{"compound": "Ba10 Cu5 O17", "space_group": "P-1", "method": "r²SCAN", "nearest neighbours (Cu–O) [Å]": 1.85, "nearest neighbours (Ba–O) [Å]": 2.65}
{"compound": "mullite-type YMn2O5(100) surface", "system": "2 O termination above Y, from the bulk band edges", "method": "HSE06", "ionization energy [eV]": 6.40}
{"compound": "trigermanium tetranitride(110) surface", "space_group": "I-43d", "system": "a half-occupied layer of Ge termination above Ge and N", "method": "r²SCAN", "filled surface states above valence top [eV]": 0.41, "tensile surface stress averaged over directions [N/m]": -0.3}
{"compound": "Ag2ZnGeTe4", "space_group": "I-4", "system": "(110) surface, ending in Te over AgZn", "method": "r²SCAN+rVV10", "work function [eV]": 5.60}
{"compound": "Ag1 K2 O9 Sb3", "space_group": "Pn-3", "system": "N_O center, 24h site at (0.04, 0.09, 0.75)", "method": "DD-RSH-CAM", "transition level above valence band (+1/0) [eV]": 0.72, "transition level below conduction band (+1/0) [eV]": 4.18, "transition level above valence band (0/-1) [eV]": 3.24, "transition level below conduction band (0/-1) [eV]": 1.67}
{"compound": "Bi4 In2 S9(0001) surface", "space_group": "P-3c1", "system": "Bi termination above 3 S and In, from the bulk band edges", "method": "r²SCAN+rVV10", "electron affinity [eV]": 3.78}
{"compound": "double perovskite Sr2SmSbO6", "system": "Li_Sr center", "method": "r²SCAN with HSE06 band edges", "zero phonon line (electron capture at charge 0) [eV]": 4.54, "relaxation energy (electron capture at charge 0) [eV]": 1.27, "mean phonon energy (electron capture at charge 0) [meV]": 54, "lower bound on the Huang Rhys factor (electron capture at charge 0)": 23.6, "classical barrier to nonradiative capture (electron capture at charge 0) [eV]": 2.11, "emission peak if radiative (electron capture at charge 0) [eV]": 3.27}
{"compound": "Ca1 Zn1(001) surface", "space_group": "Cmcm", "system": "Ca1 Zn1 termination above Ca1 Zn1", "method": "r²SCAN", "work function [eV]": 2.99}
{"compound": "YAgTe2", "space_group": "P-421m", "system": "(101) surface, ending in Te over AgTe", "method": "r²SCAN+rVV10", "outer atoms move out from slab middle (Te) [Å]": 0.05}
{"compound": "S1 Se3 Si2", "space_group": "Cm", "system": "P_Si center", "method": "HSE06", "transition level above valence band (+1/0) [eV]": 1.57, "transition level below conduction band (+1/0) [eV]": 1.32, "transition level above valence band (0/-1) [eV]": 1.93, "transition level below conduction band (0/-1) [eV]": 0.96}
{"compound": "kyanite-type Al2GeO5(100) surface", "system": "O (out of AlO2) termination above AlO (out of AlO2) and O, from the bulk band edges", "method": "HSE06", "electron affinity [eV]": 3.26}
{"compound": "Ge3 Ir2 Y3(001) surface", "space_group": "Cmcm", "system": "Y termination above Ir", "method": "r²SCAN", "work function [eV]": 2.92}